DFT results

trigonal SrCa₂O₃ (space group P3̄m1) | r²SCAN+rVV10 | energy of formation -3.19 eV/atom
cubic TaSn (space group P2₁3) | r2SCAN meta-GGA | energy of formation 0.05 eV/atom
half-Heusler LiInGe (space group F4̄3m) | r²SCAN+rVV10 | energy of formation -0.32 eV/atom
GeSb3Te6 (space group P21/m) | r²SCAN+rVV10 | energy of formation -0.05 eV/atom
tetragonal Mn₁₃Si₃ (space group P4mm) | r2SCAN meta-GGA | energy of formation -0.15 eV/atom
tetragonal NpNi₂Si₂ (space group I4/mmm) | r2SCAN meta-GGA | energy of formation -0.72 eV/atom
monoclinic ZrSnSe₄ (space group P2/m) | r2SCAN meta-GGA | energy of formation -0.94 eV/atom
trigonal HfTa₂Te₆ (space group P3̄1m) | vdW-DF-cx | energy of formation -0.46 eV/atom
P4N3Cl11 (space group R3) | r²SCAN+rVV10 | energy of formation -0.77 eV/atom
tetragonal ZrBe₁₆Ge₇Si₈P₃₂ (space group I4̄) | r²SCANh | energy of formation -0.41 eV/atom
trigonal PmTiSbO₆ (space group P312) | HSE06 hybrid DFT | energy of formation -2.67 eV/atom
orthorhombic Sr₃Ir (space group Pnma) | r²SCAN+rVV10 | energy of formation -0.14 eV/atom
monoclinic Sn₇RuW₈O₃₂ (space group C2) | r2SCAN meta-GGA | energy of formation -1.95 eV/atom
cubic Ti₃Sn (space group Pm3̄m), NSP calculation | r²SCAN+rVV10 | energy of formation -0.31 eV/atom
rhombohedral NdSc₃Zr₄O₁₄ (space group R3̄m) | r2SCAN meta-GGA | energy of formation -3.58 eV/atom
triclinic CaZr₂₇Ti₂₆C₅₄ (space group P1̄) | r2SCAN meta-GGA | energy of formation -0.88 eV/atom
trigonal Ba₈Ti₃Nb₄O₂₄ (space group P3̄m1) | r2SCAN meta-GGA | energy of formation -3.28 eV/atom
orthorhombic Ba₂YGaTe₅ (space group Cmc2₁) | r²SCAN+rVV10 | energy of formation -1.55 eV/atom
Au3Al2 (space group Pnma) | r2SCAN meta-GGA | energy of formation -0.33 eV/atom
orthorhombic Zr₃BN (space group Cmcm) | r2SCAN meta-GGA | energy of formation -1.07 eV/atom
orthorhombic Ce₂Ni₃Si₅ (space group Ibam) | r2SCAN meta-GGA | energy of formation -0.78 eV/atom
monoclinic AgCuGeSe₃ (space group Cc) | r2SCAN meta-GGA | energy of formation -0.26 eV/atom
orthorhombic Cd₁₁Zn₄NbTe₁₆ (space group Fmm2) | r²SCAN+rVV10 | energy of formation -0.44 eV/atom
Ba8PbZn15O24 (space group Fmm2) | r²SCANh | energy of formation -1.99 eV/atom
monoclinic Nb₂S₃ (space group P2₁/m) | r²SCAN+rVV10 | energy of formation -1.28 eV/atom
Hg8Cd7WTe8S8 (space group P1) | r²SCAN+rVV10 | energy of formation -0.29 eV/atom
triclinic Sr₁₅Cu₈Ir₈SbO₄₈ (space group P1) | r²SCAN+U | energy of formation -1.84 eV/atom
triclinic Ag₂ZnSiTeS₃ (space group P1) | r²SCAN+rVV10 | energy of formation -0.48 eV/atom
rhombohedral Bi₂SeS₂ (space group R3̄m) | HSE06+D3 | energy of formation -0.38 eV/atom
monoclinic CoRu₃In (space group Cm) | r2SCAN meta-GGA | energy of formation 0.23 eV/atom
orthorhombic Ti₄CuO₂ (space group Cmcm) | r2SCAN meta-GGA | energy of formation -1.66 eV/atom
rhombohedral Zr₃TaSe₈ (space group R3̄m) | r²SCAN+D4 | energy of formation -1.38 eV/atom